* Ti4CoCuAl4 (Amm2): SevenNet-l3i5 (machine-learned potential) atomic volume 14.8 A^3/atom